First-principles data

r²SCAN+rVV10 gives Rb3Ce3CdS8 (No. 166) a site-resolved magnetic moment (Ce) of 0.39 μ_B. r²SCAN+rVV10 gives KNa5Br6 (No. 12) an enthalpy of formation of -1.82 eV/atom. HSE06 hybrid DFT predicts that LaMnInSe3 (P21/m) has a theoretical band gap of 1.93 eV. r2SCAN meta-GGA predicts that In8GaSn6 (No. 148) has a ρλ product along the least favorable axis of 21.2 ×10⁻¹⁶ Ω m².